Z-phase CrNTa, under biaxial strain of +0.5% in the (100) plane | PBEsol | lowest zone-center optical phonon frequency (negative if imaginary): 107.1 cm-1
Cs2SiAs2 (space group Ibam) | r²SCAN | mean high-frequency relative permittivity: 5.499 | direction-averaged n(0): 2.345
Te$_{2}$Ti (space group P6$_{3}$mc), under biaxial strain of +4.5% in the (0001) plane, other dimensions fixed | LDA (VWN) | electronic density of states near the Fermi level (within about 0.2 eV): 0.600 states/eV per atom
Ga$_{2}$TaTi$_{4}$V (space group I4/mmm) | MACE-MPA-0 (machine-learned potential) (remark: doubtful: it relaxed to a cell whose proportions differ from the given one's by over 8%) | formation energy: -0.3 eV/atom
ordered InP$_{0.5}$Sb$_{0.5}$ (space group I-42d) | PBEsol | cell volume per atom: 30 Å³/atom
Au$_{5}$Mo (space group Cmmm) | r2SCAN+rVV10 (remark: not the ground state) | magnetization M: 0.5 μB per atom
Mn6N (space group P-31m), -1.6% biaxial strain in the (0001) plane | SevenNet-l3i5 (machine-learned potential) (remark: without LO-TO splitting) | maximum zone-center phonon frequency (no LO-TO splitting): 770 cm-1
Mg3VO4 (space group Cmmm) | r²SCAN (remark: not the ground state) | calculated bandgap: 1.0 eV